Compound	Symmetry	Case	Theory	Result
triclinic FeGeF6	P-1, #2	-	hybrid DFT (HSE06)	sizes of the largest moments within atomic spheres (Fe) 3.50 μB
orthorhombic Y3Ir2Pd	Cmmm, #65	Mössbauer signal from 193Ir nuclei	DFT (r2SCAN)	isomer shift against Ir metal (Ir) 1.63 mm/s
tetragonal NaLiAg2I4	I-4, #82	-	r2SCAN+rVV10	nearest neighbours (Li–I) 2.75 Å; nearest neighbours (Ag–I) 2.83 Å; nearest neighbours (Na–I) 3.00 Å
cubic LaY6Se8	Fm-3m, #225	-	r2SCAN+rVV10	interband ε2 (3 eV) 2.3; interband ε2 (5 eV) 7.7
Li13Si4	Pbam	-	DFT (r2SCAN)	mean Bader basin volume (Li) 4.0 Å³; mean Bader basin volume (Si) 53.4 Å³
monoclinic RbK2Tl3I6	C2/m, #12	-	r2SCAN+rVV10	electrons per atom (filled shells, Rb 4p) 6.0; band centre from the valence band top (filled shells, Rb 4p) -9.93 eV; electrons per atom (filled shells, K 3p) 6.0; band centre from the valence band top (filled shells, K 3p) -12.87 eV; electrons per atom (filled shells, Tl 6s) 2.0; band centre from the valence band top (filled shells, Tl 6s) -3.72 eV
YScAsTe	R3m	-	r2SCAN+rVV10	theoretical band gap with spin-orbit coupling 0.00 eV
Rb2IrTe3O12	C2/m	193Ir Mössbauer spectrum	DFT (r2SCAN)	isomer shift against Ir metal (Ir) -1.01 mm/s
orthorhombic Y2GeTaN5	Cmc2_1, #36	-	DFT (r2SCAN)	density 7.66 g/cm³
monoclinic Mg2CrSbO6	P2_1/m, #11	-	r2SCAN+U	hole mass (along b) 1.6 m_e; hole mass (at 2° from c) 7.9 m_e; hole mass (at 2° from the normal to the bc plane) 24 m_e
tetragonal Ca2YAg3	P4/mmm, #123	-	DFT (r2SCAN)	mean Bader charge (Ca) 1.34 e; mean Bader charge (Y) 1.60 e; mean Bader charge (Ag) -1.42 e
monoclinic Pd8GaGe2	C2/m, #12	-	DFT (r2SCAN)	absorption of a small sphere in water (400 to 700 nm) 19 μm²/μm³; absorption of a small sphere in water (700 to 1350 nm) 6.2 μm²/μm³